Calculated properties

Within WC, NiIrSi4 (No. 166) (+1.6% [0001] uniaxial strain) is found to have an electronic density of states near the Fermi level (within about 0.2 eV) of 0.217 states/eV per atom.
Within r2SCAN, Sc2TiInO6 (R3) is found to have an electronic density of states near the Fermi level (within about 0.2 eV) of 0.353 states/eV per atom, a spin polarisation near the Fermi level of 100 % and a largest local spin magnetic moment μ_spin of 0.784 μ_B.
Within SCAN+rVV10, Pd2B (No. 58) (-1.6% [010] uniaxial strain) is found to have an electronic density of states near the Fermi level (within about 0.2 eV) of 0.263 states/eV per atom.
NiCo2Mo (No. 119) was studied in PBEsol, where its electronic density of states near the Fermi level (within about 0.2 eV) equals 1.180 states/eV per atom, its average vF equals 1.995 10⁵ m/s, its spin polarisation near the Fermi level equals -40.26 % and its largest local spin magnetic moment μ_spin equals 0.667 μ_B.
Ni2PdPtFe6 (No. 99) was studied in r2SCAN, where its electronic density of states near the Fermi level (within about 0.2 eV) equals 0.654 states/eV per atom, its spin polarisation near the Fermi level equals -59.50 % and its largest local spin magnetic moment μ_spin equals 3.184 μ_B.
Within SCAN, Ir3PtZr2Si4 (No. 115) (cell parameters taken from Zr2PtNi3Si4) is found to have an electronic density of states near the Fermi level (within about 0.2 eV) of 0.317 states/eV per atom.
Within r2SCAN+SOC, Mn2S3 (R-3c) is found to have an electronic density of states near the Fermi level (within about 0.2 eV) of 0.472 states/eV per atom, a largest local spin magnetic moment μ_spin of 2.922 μ_B and a maximum on-site orbital magnetic moment (absolute value) of 0.004 μ_B.
orthorhombic IrSi (+3% [010] uniaxial strain) was studied in LAK, where its electronic density of states near the Fermi level (within about 0.2 eV) equals 0.468 states/eV per atom.
CrPd2Au6 (C2/m) was studied in PBEsol, where its electronic density of states near the Fermi level (within about 0.2 eV) equals 0.496 states/eV per atom, its spin polarisation near the Fermi level equals 30.48 % and its largest local spin magnetic moment μ_spin equals 3.355 μ_B.
Ru3WNbV (No. 99) ((001)-plane biaxial strain: +1.6%) was studied in OFR2, where its electronic density of states near the Fermi level (within about 0.2 eV) equals 0.918 states/eV per atom.
GaIn4N4As (No. 119) was studied in SCAN, where its electronic density of states near the Fermi level (within about 0.2 eV) equals 0.122 states/eV per atom.
Within r2SCAN, Cu4AgNi2 (No. 44) is found to have an electronic density of states near the Fermi level (within about 0.2 eV) of 0.535 states/eV per atom.
Within HSE12s, Sn4Zr4CN (C2/m) is found to have an electronic density of states near the Fermi level (within about 0.2 eV) of 0.644 states/eV per atom.
Within r2SCAN, Ti3MoN4 (R-3m) (+1% biaxial strain in the (0001) plane) is found to have an electronic density of states near the Fermi level (within about 0.2 eV) of 0.465 states/eV per atom, an E_strained − E_unstrained of 2.759 meV per atom and a ⟨σ∥⟩ (tension positive) of 4.833 GPa.
Within HSE06, Rh2Cu7 (Fmmm) (on the lattice of Rh2Pt7) is found to have an electronic density of states near the Fermi level (within about 0.2 eV) of 0.509 states/eV per atom.
Within MS2, AlB2-type NbB2 (No. 191) is found to have an electronic density of states near the Fermi level (within about 0.2 eV) of 0.343 states/eV per atom and an average vF of 8.434 10⁵ m/s.